Computed values

C at a subsurface interstitial site of Al-terminated NiAl(100), C in its lowest-energy position at depths up to 2.15 Å, 1.5 atoms nm⁻² / rev-vdW-DF2 (remark: this method missed its lab check on pure metals; the clean slab may be magnetic; a host atom moved far off its site; metastable, as a structure with a displaced host atom lies lower) / energy change on absorbing C from CH4(g) and releasing 2 H2(g) (negative if energetically favourable): 3.15 eV
O adatom on Mo(321) precovered with 3.0 (CH3)3CN per nm², periodic surface cell of 1.67 square nanometres / optB88-vdW//rev-vdW-DF2 (remark: the same calculation in rev-vdW-DF2 missed its lab check on clean surfaces; the layer has a lower arrangement that the search missed; the search may have missed a lower arrangement of the layer; the clean surface's cell may differ in width) / adsorption energy difference from the bare surface (positive if weaker): 0.01 eV